Calculated properties

Crystal & Symmetry & Theory & Shortest Zn–F bond length [Å] & Shortest Cd–F bond length [Å] \\
\hline
Cd4ZnF10 & R-3m & r²SCAN & 2.04 & 2.26 \\